Simulation summary

According to optB88-vdW//rev-vdW-DF2, the reaction Mo((CH3)3CN)2(N(CH3)2)2(g) + Si2H6(g) → MoSi2(s) + 2 CH3C(CH2)CH3(g) + 2 CH3NCH2(g) + 5 H2(g) + N2(g) (remark: this method missed its lab check, putting depositions too far uphill) has an electronic contribution to the reaction energy of 2.55 eV, a reaction free energy at 200 °C with each gas at 1 bar of -3.40 eV, a reaction free energy at 300 °C with each gas at 1 bar of -4.45 eV and a reaction free energy at 400 °C with each gas at 1 bar of -5.52 eV. According to rev-vdW-DF2, the reaction IrF6(g) + 3/2 Al(CH3)3(g) → IrAl(s) + 1/2 AlF3(g) + 9/2 CH3F(g) (remark: this method missed its lab check, putting depositions too far uphill) has an electronic contribution to the reaction energy of -7.72 eV, a reaction free energy at 200 °C with each gas at 1 bar of -8.85 eV, a reaction free energy at 300 °C with each gas at 1 bar of -9.12 eV and a reaction free energy at 400 °C with each gas at 1 bar of -9.36 eV. At the rev-vdW-DF2 level, the reaction 3 AlH3(N(CH3)3)(g) + Ni(CO)4(g) → NiAl3(s) + 3 N(CH3)3(g) + 4 CO(g) + 9/2 H2(g) (remark: this method missed its lab check, putting depositions too far uphill) shows an electronic contribution to the reaction energy of 1.24 eV, a reaction free energy at 200 °C with each gas at 1 bar of -3.58 eV, a reaction free energy at 300 °C with each gas at 1 bar of -4.51 eV and a reaction free energy at 400 °C with each gas at 1 bar of -5.44 eV. At the rev-vdW-DF2 level, the reaction Al(CH3CH(CH2)CH3)3(g) + Rh(CH2CHCH2)3(g) → RhAl(s) + 3 CH3C(CH2)CH3(g) + 3 CH2CCH2(g) + 3 H2(g) (remark: this method missed its lab check, putting depositions too far uphill) shows an electronic contribution to the reaction energy of 3.62 eV, a reaction free energy at 200 °C with each gas at 1 bar of -2.40 eV, a reaction free energy at 300 °C with each gas at 1 bar of -3.45 eV and a reaction free energy at 400 °C with each gas at 1 bar of -4.50 eV. At the RPBE//rev-vdW-DF2 level, the reaction Rh(CH2CHCH2)(CO)2(g) + 3 O3(g) → Rh(s) + 5/6 CH3CHCH2(g) + 5/2 CO2(g) + 3 O2(g) (remark: this method missed its lab check, putting depositions too far uphill) shows an electronic contribution to the reaction energy of -11.66 eV, a reaction free energy at 200 °C with each gas at 1 bar of -12.97 eV, a reaction free energy at 300 °C with each gas at 1 bar of -13.26 eV and a reaction free energy at 400 °C with each gas at 1 bar of -13.54 eV. According to rev-vdW-DF2, the reaction WCl5(g) + 9/2 SiH3CH3(g) → WSi2(s) + 5/2 SiCl2(g) + 27/4 H2(g) + 9/2 CH3(g) (remark: this method missed its lab check, putting depositions too far uphill) has an electronic contribution to the reaction energy of 8.82 eV, a reaction free energy at 200 °C with each gas at 1 bar of 2.95 eV, a reaction free energy at 300 °C with each gas at 1 bar of 1.91 eV and a reaction free energy at 400 °C with each gas at 1 bar of 0.85 eV. According to optB88-vdW//rev-vdW-DF2, the reaction Ti(CH3CH(CH3)O)4(g) + 9/4 [Al(CH3)2Cl]2(g) → Al3Ti(s) + 3/2 AlCl3(g) + 4 CH3C(CH3)O(g) + 3 CH3CCH(g) + 19/2 H2(g) (remark: this method missed its lab check, putting depositions too far uphill) has an electronic contribution to the reaction energy of 18.53 eV, a reaction free energy at 200 °C with each gas at 1 bar of 7.12 eV, a reaction free energy at 300 °C with each gas at 1 bar of 5.19 eV and a reaction free energy at 400 °C with each gas at 1 bar of 3.25 eV. At the RPBE//rev-vdW-DF2 level, the balanced reaction Mo(C6H6)2(g) + 6 CH3CH2OH(g) ⟶ Mo(s) + 6 C2H4(g) + 6 CH3CHO(g) (remark: this method missed its lab check, putting depositions too far uphill) shows an electronic contribution to the reaction energy of 3.34 eV, a reaction free energy at 200 °C with each gas at 1 bar of -1.84 eV, a reaction free energy at 300 °C with each gas at 1 bar of -2.75 eV and a reaction free energy at 400 °C with each gas at 1 bar of -3.67 eV. At the RPBE//rev-vdW-DF2 level, the reaction Cu(hfac)2(g) + 2 Al(C2H5)3(g) → CuAl2(s) + 3/2 CF3CHCHC(CF3)O(g) + 6 C2H4(g) + HCHO(g) + 3/2 CO(g) + 3 HF(g) (hfac: hexafluoroacetylacetonate) (remark: this method missed its lab check, putting depositions too far uphill) shows an electronic contribution to the reaction energy of 3.36 eV, a reaction free energy at 200 °C with each gas at 1 bar of -4.47 eV, a reaction free energy at 300 °C with each gas at 1 bar of -5.96 eV and a reaction free energy at 400 °C with each gas at 1 bar of -7.43 eV. According to RPBE//rev-vdW-DF2, the reaction Ru(EtCp)2(g) + 28 N2O(g) → Ru(s) + 14 CO2(g) + 9 H2(g) + 28 N2(g) (remark: this method missed its lab check, putting depositions too far uphill) has an electronic contribution to the reaction energy of -64.88 eV, a reaction free energy at 200 °C with each gas at 1 bar of -82.47 eV, a reaction free energy at 300 °C with each gas at 1 bar of -85.54 eV and a reaction free energy at 400 °C with each gas at 1 bar of -88.68 eV. According to r2SCAN+rVV10//rev-vdW-DF2, the reaction Al3Sc(s) + Al(CH3)3(g) → Al4C3(s) + ScH2(s) + 7/2 H2(g) (remark: this method missed its lab check, putting depositions too far uphill) has an electronic contribution to the reaction energy of -0.65 eV, a reaction free energy at 200 °C with each gas at 1 bar of -2.11 eV, a reaction free energy at 300 °C with each gas at 1 bar of -2.25 eV and a reaction free energy at 400 °C with each gas at 1 bar of -2.40 eV. According to rev-vdW-DF2, the reaction Ru(acac)2(CO)2(g) + 4 Al(CH3)2Cl(g) + H2(g) → RuAl2(s) + 2 Al(CH3)Cl2(g) + 2 CH3CCC(CH3)O(g) + 2 CO(g) + 6 CH3(g) + 2 H2O(g) (acac: acetylacetonate) (remark: this method missed its lab check, putting depositions too far uphill) has an electronic contribution to the reaction energy of 15.08 eV, a reaction free energy at 200 °C with each gas at 1 bar of 8.51 eV, a reaction free energy at 300 °C with each gas at 1 bar of 7.29 eV and a reaction free energy at 400 °C with each gas at 1 bar of 6.08 eV. According to RPBE//rev-vdW-DF2, the reaction Ti(CH3)2Cp2(g) + 4 SiHCl3(g) + 4 H2(g) → TiSi2(s) + 2 SiCl4(g) + 6 C2H4(g) + 4 HCl(g) (remark: this method missed its lab check, putting depositions too far uphill) has an electronic contribution to the reaction energy of 2.72 eV, a reaction free energy at 200 °C with each gas at 1 bar of 0.63 eV, a reaction free energy at 300 °C with each gas at 1 bar of 0.11 eV and a reaction free energy at 400 °C with each gas at 1 bar of -0.38 eV. At the rev-vdW-DF2 level, the reaction ScCp2Cl(g) + 4 Al(CH3)3(g) → Al3Sc(s) + AlCl(g) + 22/5 CpH(g) + 49/5 H2(g) (remark: this method missed its lab check, putting depositions too far uphill) shows an electronic contribution to the reaction energy of 9.18 eV, a reaction free energy at 200 °C with each gas at 1 bar of 3.02 eV, a reaction free energy at 300 °C with each gas at 1 bar of 2.06 eV and a reaction free energy at 400 °C with each gas at 1 bar of 1.10 eV. At the RPBE//rev-vdW-DF2 level, the gas-to-solid reaction forming one NiSi2(s) from Ni(CH2CHCH2)2(g) and 2 SiH4(g), with 3 C2H2(g) and 6 H2(g) as by-products (remark: this method missed its lab check, putting depositions too far uphill) shows an electronic contribution to the reaction energy of 4.89 eV, a reaction free energy at 200 °C with each gas at 1 bar of 0.52 eV, a reaction free energy at 300 °C with each gas at 1 bar of -0.25 eV and a reaction free energy at 400 °C with each gas at 1 bar of -1.03 eV. According to r2SCAN+rVV10//rev-vdW-DF2, the reaction 31 Ni(tmeda)Cl2(g) + 6 Si2Cl6(g) + 49 H2(g) → Ni31Si12(s) + 31 tmeda(g) + 98 HCl(g) (tmeda: tetramethylethylenediamine) (remark: this method missed its lab check, putting depositions too far uphill) has an electronic contribution to the reaction energy of 50.83 eV, a reaction free energy at 200 °C with each gas at 1 bar of 10.98 eV, a reaction free energy at 300 °C with each gas at 1 bar of 3.35 eV and a reaction free energy at 400 °C with each gas at 1 bar of -4.20 eV.